We ran r2SCAN+rVV10 on C30H28F4N12O6 (P-1) and found that its electron density-of-states effective mass is 13 m₀, its effective conduction band density of states (300 K) is 1.2e+21 cm⁻³, its energy separation between the two lowest conduction bands is 1.34 eV, its hole effective mass mp* is 10 m₀, its hole DOS mass mdh is 6.3 m₀ and its VB effective density of states at 300 K is 4e+20 cm⁻³.
We ran r2SCAN+rVV10 on C13H10CuN2O6 (P-1) and found that its electron density-of-states effective mass is 15 m₀, its effective conduction band density of states (300 K) is 1.4e+21 cm⁻³, its spacing of the two lowest conduction bands in the spin channel of the CBM is 0.01 eV, its energy of the opposite-spin conduction band minimum above the CBM is 0.47 eV, its hole effective mass mp* is 17 m₀ and its hole DOS mass mdh is 7.5 m₀.
When TlFeCl3 (C2/m) is calculated with r2SCAN+U+rVV10, the electron density-of-states effective mass is 17 m₀, the effective conduction band density of states (300 K) is 1.7e+21 cm⁻³, the spacing of the two lowest conduction bands in the spin channel of the CBM is 0.00 eV, the hole effective mass mp* is 41 m₀, the hole DOS mass mdh is 16 m₀ and the VB effective density of states at 300 K is 1.6e+21 cm⁻³.
When C11H7Br2N5O6 (P-1) is calculated with r2SCAN+rVV10, the electron density-of-states effective mass is 8.5 m₀, the effective conduction band density of states (300 K) is 6.2e+20 cm⁻³, the energy separation between the two lowest conduction bands is 0.01 eV, the hole effective mass mp* is 4.6 m₀, the hole DOS mass mdh is 6.0 m₀ and the VB effective density of states at 300 K is 3.7e+20 cm⁻³.
We ran r2SCAN+U on Cs4Co3F10 (P-1) and found that its electron density-of-states effective mass is 14 m₀, its effective conduction band density of states (300 K) is 1.4e+21 cm⁻³, its spacing of the two lowest conduction bands in the spin channel of the CBM is 0.17 eV, its energy of the opposite-spin conduction band minimum above the CBM is 0.03 eV, its hole DOS mass mdh is 18 m₀ and its VB effective density of states at 300 K is 2e+21 cm⁻³.
We ran r2SCAN+rVV10 on CsAg3Cl4 (Cmmm) and found that its electron density-of-states effective mass is 0.41 m₀, its effective conduction band density of states (300 K) is 6.7e+18 cm⁻³, its energy separation between the two lowest conduction bands is 1.81 eV, its hole effective mass mp* is 0.91 m₀, its hole DOS mass mdh is 2.2 m₀ and its VB effective density of states at 300 K is 8.1e+19 cm⁻³.
We ran r²SCAN on TlCrO4Br (C2/m) and found that its electron density-of-states effective mass is 2.7 m₀, its effective conduction band density of states (300 K) is 1.1e+20 cm⁻³, its energy separation between the two lowest conduction bands is 0.70 eV, its hole effective mass mp* is 2.9 m₀, its hole DOS mass mdh is 5.2 m₀ and its VB effective density of states at 300 K is 3e+20 cm⁻³.
We ran r²SCAN on Ca2AlGeP (P21/m) and found that its electron density-of-states effective mass is 0.39 m₀, its effective conduction band density of states (300 K) is 6e+18 cm⁻³, its energy separation between the two lowest conduction bands is 0.96 eV, its hole effective mass mp* is 0.28 m₀, its hole DOS mass mdh is 0.62 m₀ and its VB effective density of states at 300 K is 1.2e+19 cm⁻³.
We ran r²SCAN on AgInCr2O8·2H2O (P-1) and found that its electron density-of-states effective mass is 3.9 m₀, its effective conduction band density of states (300 K) is 1.9e+20 cm⁻³, its energy separation between the two lowest conduction bands is 0.20 eV, its hole effective mass mp* is 16 m₀, its hole DOS mass mdh is 14 m₀ and its VB effective density of states at 300 K is 1.3e+21 cm⁻³.
When Rb2CdZnP2 (P-6m2) is calculated with r2SCAN+rVV10, the electron density-of-states effective mass is 0.14 m₀, the effective conduction band density of states (300 K) is 1.3e+18 cm⁻³, the energy separation between the two lowest conduction bands is 0.76 eV, the hole effective mass mp* is 0.42 m₀, the hole DOS mass mdh is 1.6 m₀ and the VB effective density of states at 300 K is 4.9e+19 cm⁻³.
When K3La3SnS8 (R-3m) is calculated with r2SCAN+rVV10, the electron density-of-states effective mass is 0.49 m₀, the effective conduction band density of states (300 K) is 8.7e+18 cm⁻³, the energy separation between the two lowest conduction bands is 1.94 eV, the hole effective mass mp* is 2.1 m₀, the hole DOS mass mdh is 4.1 m₀ and the VB effective density of states at 300 K is 2.1e+20 cm⁻³.
When C17H15BrO (C2) is calculated with r2SCAN+rVV10, the electron density-of-states effective mass is 9.5 m₀, the effective conduction band density of states (300 K) is 7.3e+20 cm⁻³, the energy separation between the two lowest conduction bands is 0.04 eV, the hole effective mass mp* is 9.0 m₀, the hole DOS mass mdh is 7.2 m₀ and the VB effective density of states at 300 K is 4.8e+20 cm⁻³.
We ran r2SCAN+rVV10 on BaCaHgP2 (Cmc21) and found that its electron density-of-states effective mass is 0.23 m₀, its effective conduction band density of states (300 K) is 2.8e+18 cm⁻³, its energy separation between the two lowest conduction bands is 0.31 eV, its hole effective mass mp* is 0.34 m₀, its hole DOS mass mdh is 0.42 m₀ and its VB effective density of states at 300 K is 6.7e+18 cm⁻³.
When C17H16N2S3 (P-1) is calculated with r2SCAN+rVV10, the electron density-of-states effective mass is 2.9 m₀, the effective conduction band density of states (300 K) is 1.2e+20 cm⁻³, the energy separation between the two lowest conduction bands is 0.02 eV, the hole effective mass mp* is 8.0 m₀, the hole DOS mass mdh is 7.4 m₀ and the VB effective density of states at 300 K is 5e+20 cm⁻³.
When K3MoO(SH)S3 (Pmn21) is calculated with r2SCAN+rVV10, the electron density-of-states effective mass is 2.9 m₀, the effective conduction band density of states (300 K) is 1.3e+20 cm⁻³, the energy separation between the two lowest conduction bands is 0.00 eV, the hole effective mass mp* is 5.8 m₀, the hole DOS mass mdh is 6.3 m₀ and the VB effective density of states at 300 K is 4e+20 cm⁻³.
We ran r²SCAN on KOCN (R3m) and found that its electron density-of-states effective mass is 0.67 m₀, its effective conduction band density of states (300 K) is 1.4e+19 cm⁻³, its energy separation between the two lowest conduction bands is 3.47 eV, its hole effective mass mp* is 4.6 m₀, its hole DOS mass mdh is 7.5 m₀ and its VB effective density of states at 300 K is 5.1e+20 cm⁻³.
When RbCrCl3 (C2/c) is calculated with r2SCAN+U+rVV10, the electron density-of-states effective mass is 8.3 m₀, the effective conduction band density of states (300 K) is 6e+20 cm⁻³, the spacing of the two lowest conduction bands in the spin channel of the CBM is 0.00 eV, the energy of the opposite-spin conduction band minimum above the CBM is 0.03 eV, the hole effective mass mp* is 12 m₀ and the hole DOS mass mdh is 7.6 m₀.
We ran r2SCAN+rVV10 on C10H8N2O3S (P-1) and found that its electron density-of-states effective mass is 5.7 m₀, its effective conduction band density of states (300 K) is 3.5e+20 cm⁻³, its energy separation between the two lowest conduction bands is 0.10 eV, its hole effective mass mp* is 7.1 m₀, its hole DOS mass mdh is 9.0 m₀ and its VB effective density of states at 300 K is 6.7e+20 cm⁻³.
When 3R-CuGaO2 is calculated with r²SCAN, the electron density-of-states effective mass is 0.50 m₀, the effective conduction band density of states (300 K) is 8.9e+18 cm⁻³, the energy separation between the two lowest conduction bands is 4.00 eV, the hole effective mass mp* is 2.0 m₀, the hole DOS mass mdh is 14 m₀ and the VB effective density of states at 300 K is 1.3e+21 cm⁻³.
We ran r²SCAN on Li7Ba2CuN4 (Imm2) and found that its electron density-of-states effective mass is 1.6 m₀, its effective conduction band density of states (300 K) is 4.9e+19 cm⁻³, its energy separation between the two lowest conduction bands is 0.01 eV, its hole effective mass mp* is 1.6 m₀, its hole DOS mass mdh is 4.6 m₀ and its VB effective density of states at 300 K is 2.5e+20 cm⁻³.
When C12H10CuIN4 (P-1) is calculated with r2SCAN+rVV10, the electron density-of-states effective mass is 4.3 m₀, the effective conduction band density of states (300 K) is 2.2e+20 cm⁻³, the energy separation between the two lowest conduction bands is 0.02 eV, the hole DOS mass mdh is 21 m₀, the VB effective density of states at 300 K is 2.3e+21 cm⁻³ and the splitting of the top two valence bands is 0.06 eV.
When Na4Sn4(C2O4)3F6 (P-1) is calculated with r²SCAN, the electron density-of-states effective mass is 6.4 m₀, the effective conduction band density of states (300 K) is 4.1e+20 cm⁻³, the energy separation between the two lowest conduction bands is 0.09 eV, the hole effective mass mp* is 3.0 m₀, the hole DOS mass mdh is 5.6 m₀ and the VB effective density of states at 300 K is 3.3e+20 cm⁻³.
We ran r2SCAN+rVV10 on K4CdP2 (R-3m) and found that its electron density-of-states effective mass is 0.29 m₀, its effective conduction band density of states (300 K) is 4e+18 cm⁻³, its energy separation between the two lowest conduction bands is 1.90 eV, its hole effective mass mp* is 3.8 m₀, its hole DOS mass mdh is 8.7 m₀ and its VB effective density of states at 300 K is 6.4e+20 cm⁻³.
We ran r2SCAN+rVV10 on C9H9CrNO7 (Cc) and found that its electron density-of-states effective mass is 4.4 m₀, its effective conduction band density of states (300 K) is 2.3e+20 cm⁻³, its energy separation between the two lowest conduction bands is 0.08 eV, its hole effective mass mp* is 33 m₀, its hole DOS mass mdh is 16 m₀ and its VB effective density of states at 300 K is 1.6e+21 cm⁻³.
We ran r2SCAN+rVV10 on hexagonal Na3Sb and found that its electron density-of-states effective mass is 0.12 m₀, its effective conduction band density of states (300 K) is 1.1e+18 cm⁻³, its energy separation between the two lowest conduction bands is 1.49 eV, its hole effective mass mp* is 1.4 m₀, its hole DOS mass mdh is 2.9 m₀ and its VB effective density of states at 300 K is 1.3e+20 cm⁻³.
We ran r2SCAN+rVV10 on Cs3Y2ScS6 (C2/m) and found that its electron density-of-states effective mass is 1.3 m₀, its effective conduction band density of states (300 K) is 3.5e+19 cm⁻³, its energy separation between the two lowest conduction bands is 0.50 eV, its hole effective mass mp* is 0.98 m₀, its hole DOS mass mdh is 1.9 m₀ and its VB effective density of states at 300 K is 6.4e+19 cm⁻³.
We ran r²SCAN on α-BaZn2P2 and found that its electron density-of-states effective mass is 0.50 m₀, its effective conduction band density of states (300 K) is 9e+18 cm⁻³, its energy separation between the two lowest conduction bands is 0.53 eV, its hole effective mass mp* is 0.49 m₀, its hole DOS mass mdh is 0.56 m₀ and its VB effective density of states at 300 K is 1.1e+19 cm⁻³.
We ran r²SCAN on Rb2SrP4O12 (I-4) and found that its electron density-of-states effective mass is 0.52 m₀, its effective conduction band density of states (300 K) is 9.5e+18 cm⁻³, its energy separation between the two lowest conduction bands is 1.90 eV, its hole effective mass mp* is 25 m₀, its hole DOS mass mdh is 23 m₀ and its VB effective density of states at 300 K is 2.7e+21 cm⁻³.
We ran r2SCAN+rVV10 on Sr3Te2Se (P-3m1) and found that its electron density-of-states effective mass is 0.94 m₀, its effective conduction band density of states (300 K) is 2.3e+19 cm⁻³, its energy separation between the two lowest conduction bands is 1.40 eV, its hole effective mass mp* is 0.67 m₀, its hole DOS mass mdh is 1.1 m₀ and its VB effective density of states at 300 K is 2.8e+19 cm⁻³.
We ran r²SCAN on NaPbB5O9 (P21/c) and found that its electron density-of-states effective mass is 2.8 m₀, its effective conduction band density of states (300 K) is 1.2e+20 cm⁻³, its energy separation between the two lowest conduction bands is 0.21 eV, its hole effective mass mp* is 8.9 m₀, its hole DOS mass mdh is 10 m₀ and its VB effective density of states at 300 K is 8.1e+20 cm⁻³.
We ran r²SCAN on Li2GaAlO4 (Pmn21) and found that its electron density-of-states effective mass is 0.44 m₀, its effective conduction band density of states (300 K) is 7.3e+18 cm⁻³, its energy separation between the two lowest conduction bands is 2.78 eV, its hole effective mass mp* is 3.1 m₀, its hole DOS mass mdh is 7.1 m₀ and its VB effective density of states at 300 K is 4.7e+20 cm⁻³.
We ran r2SCAN+rVV10 on CrSbTe3 (Pnma) and found that its electron density-of-states effective mass is 2.7 m₀, its effective conduction band density of states (300 K) is 1.1e+20 cm⁻³, its spacing of the two lowest conduction bands in the spin channel of the CBM is 0.01 eV, its hole effective mass mp* is 0.80 m₀, its hole DOS mass mdh is 0.76 m₀ and its VB effective density of states at 300 K is 1.7e+19 cm⁻³.